First-principles data

GGA-PBEsol gives the band of the antisymmetric C-H stretch of CH3 bonded to N (the higher in wavenumber of 2 such; one mode per cell) at the reacting site after the step N-H* + Hf(NEtMe)4 → N-Hf(NEtMe)3* + HNEtMe on NH2/NH-terminated β-Si3N4(0001) (6.0 NH2 nm⁻², 6.0 NH nm⁻²) (lateral cell size 1.5 nm²) (remark: not checked against measurements; the product may have lower forms) a per-cell infrared absorption intensity for light polarized normal to the surface of 0.1 km/mol.
GGA-PBEsol gives the antipolar Pbca phase of ZrO2 with 12.5% cation-site La and 6.25% anion-site F substitution (zero stress, one Zr28La4O60F4 special quasirandom structure (SQS)) (remark: not checked against measurements) a shortest cell edge in the pseudocubic setting of 5.119 angstrom, an intermediate axis length of the pseudocubic unit cell of 5.173 angstrom and a longest edge of the pseudocubic cell of 5.304 angstrom.
r²SCAN gives Mo_Si at the Si core of the basal-plane 90° Shockley partial dislocation in carborundum in P6_3mc (4H polytype, Burgers vector 1/3⟨1-100⟩, line along ⟨11-20⟩, glide plane (0001), core structure: glide set, with the double-period reconstruction, one defect per 12.3 Å of line) a nearest-neighbor distance of Mo at the dislocation core, charge state 0 of 2.06 angstrom, a net atomic charge of Mo at the dislocation core from Löwdin population analysis, charge state 0 of 1.00 e, a Hirshfeld-projected atomic moment of molybdenum at the dislocation core for defect charge 0 of 1.46 μB, a distance of the lowest-energy site from the dislocation core centre, charge state 0 of 2.1 angstrom and a Voronoi excess volume, before segregation, of its most favourable core site at charge 0 of 8.1 %.
transition-state theory on ωB97M-V//r2SCAN+rVV10 predicts that the reaction O-[C5H15N2Si]* + HfCl4 → O-HfCl3* + [C5H15N2Si]Cl at a full inhibitor layer of tris(dimethylamino)(methyl)silane (bound by SiMe(NMe2)3 + H* → SiC5H15N2* + C2H7N; 1.4 per nm²), less one molecule per cell, on a-SiO2 with a surface OH coverage of 4.1 per nm² (supercell area 1.45 nm², p_gas = 10 Pa) (remark: not checked against measurements; one patch of a glass that a learned potential made; the slab has a lower form; with estimated vibrations) has a log10 of the net rate per site in s⁻¹ at 150 °C, ignoring competing reactions of -9.0, a log10 of the net rate per site in s⁻¹ at 250 °C, ignoring competing reactions of -4.8 and a log10 of the net rate per site in s⁻¹ at 350 °C, ignoring competing reactions of -3.0.
HSE06 on r2SCAN+rVV10 geometries gives brookite TiO2 with 2 Lu substituting for Ti and 1 O vacancy per 8 formula units (most stable of the configurations tested, unstressed) (remark: the same calculation in r2SCAN+rVV10 missed its lab check; the brookite cell is partly reconstructed; these methods wrongly put other TiO2 phases below rutile; the brookite cell's phonons weren't tested) a total-energy difference (this phase minus rutile) of -118.8 meV per formula unit.
HISS gives the Li_Zn-v_O associate in indium gallium zinc oxide in P2/m (cation-ordered structure, O site coordinated by 3 In + 1 Zn, average distance 2.12 Å, total magnetic moment 0 μB for q = +1 and 1 μB for q = 0, metastable configuration for q = +1) (remark: one charge is never the lowest (negative U); such values missed their lab check) a vertical defect-to-conduction-band transition energy, initial charge 0 of 1.63 eV and a vertical photoluminescence energy for hole capture at charge 0 of 2.41 eV.
RPBE on rescaled rev-vdW-DF2 geometries gives iodine incorporated substitutionally at one site in the highest atomic plane of the stepped rhodium (211) surface (off-site relaxation of I) (remark: the same calculation in rev-vdW-DF2 missed its lab check on pure metals) a substitutional formation energy E_f (μ_I from gaseous HI minus 1/2 H2, μ_Rh from bulk solid Rh) of -1.47 eV and an impurity segregation energy, E(this site) − E(same site type 4.5 Å deep) of -4.39 eV.
RPBE//rev-vdW-DF2 predicts that the reaction Ru(C6H6)(chd)* → Ru(cyclo[CCHCHCHCHCH])(chd)* + H* on Ru(0001) precovered with 1.3 C6H6 per nm² (1.59 nm² cell, chd: 1,3-cyclohexadiene) (remark: the barrier may be too high, as the path starts above the reactants' lowest state) has an activation energy of the reverse reaction from the separately adsorbed products of 1.96 eV.
r2SCAN ΔSCF on HSE06 geometries predicts that an O atom (bonded to 1 Si at 1.60 Å and 1 In at 2.01 Å with an angle of 136°; 1.5 Å from the defect's centre; 1.1 Å into the amorphous SiO2 from the interface) at interstitial H (charge +1; at the interface) in a stack of a-SiO2-coated a-InGaZnO4 (remark: atoms' shifts narrowly missed their lab check; one small model of the interface; includes a wider rearrangement of the stack) has a ΔBE (O 1s, same atom, with defect minus without) of 1.28 eV.
B3LYP-D4/C-PCM with no outer waters predicts that [Co(C2H7NO)(H2O)4]³⁺(aq) (octahedral, singlet, ligand bound by 1 alcohol OH and 1 amine N, protonated at coordinated alcohol O; ligand, in any protonation state: ethanolamine) has an O–H bond length for the most positively charged H of 0.976 angstrom, an E_ZPE of 550.4 kJ/mol and a co-ordination number of the cobalt centre of 6.
rev-vdW-DF2 predicts that B2H6 on unpassivated, bare Co(0001) (coverage 1.19 per nm², reacted: split into B2H5 (on Co) and H (on Co), 2 B-H bonds opened) has a shortest bond from adsorbate B to surface Co of 2.07 angstrom.
transition-state theory on r2SCAN+rVV10 gives the etch step (*Si)GeCl3 → *SiCl + GeCl2(g) (GeCl2 leaving) on Si(111), with one H on each top Si atom (1.15 nm² cell) (remark: this method missed its lab check on barriers) a log10 of the barrier-crossing rate constant in s⁻¹ at 25 °C of -6.7, a log10 of the barrier-crossing rate constant in s⁻¹ at 250 °C of 1.8 and a log10 of the barrier-crossing rate constant in s⁻¹ at 600 °C of 6.4.
rev-vdW-DF2 on r2SCAN+rVV10 geometries gives one Xe atom in porous organosilicate glass (SiCOH) with two methyl groups to three Si (modelled as Si27C18O45H54) (at one cell's bottleneck, centred 2.52 Å from the nearest atom of the undisturbed glass, closest contact Xe to H 3.04 Å) (remark: not checked against measurements; the glass is a bond-switching model; the top is approximate, as no saddle converged) a permeation barrier (highest point on the lowest-barrier path through the glass, relative to the free gas) of -0.09 eV and an activation energy for diffusion, from the most stable site to the top of the easiest path through the glass of 0.15 eV.
HSE predicts that V_O near the interface of SiO2 on Si0.75Ge0.25(110), Si0.75Ge0.25 lattice-matched in plane to Si (0.6 Å deep in amorphous SiO2 from interface 2, site coordinated to 2 Si, E_F = 0 measured from the Si0.75Ge0.25 VBM, molecular O2 reference) (remark: one site in one model; not converged with the cell's size; not checked against measurements) has a formation energy, charge state +2 of 7.42 eV.
harmonic transition-state theory on rev-vdW-DF2 gives AlHF2* → AlF2* + H* on the Al-terminated Al3Ti(110) surface (remark: this method missed its lab check on barriers) a log10(k_f/s⁻¹) at 200 °C of 10.1, a log10(k_f/s⁻¹) at 300 °C of 10.8, a log10(k_f/s⁻¹) at 400 °C of 11.2, a log10 of the reverse rate constant in s⁻¹ at 300 °C, per site at unit coverages of 11.0 and a reactive sticking coefficient at 300 °C (log10) of 0.0.
ωB97M-V/SMD//B3LYP-D4 gives the aqueous cleavage of the Hf-N bond of Hf(NH2)3-NHHf(NH2)3 (a cluster model of a nitrogen-rich nitride of Hf) by HF2⁻ (3 further explicit waters, etchant at 1 mol/L, a path on which the metal first binds the new group) (remark: this method missed its lab check; in ωB97M-V/SMD it lies below a neighboring minimum, so is no barrier from that side; includes the metal's uptake of water; the metal may hold too few waters; forms with a further bridge, which can be much lower, were left out) a ΔG‡(TS1) vs. separated reactants (Hf–F formation, 25 °C) of -319.8 kJ/mol.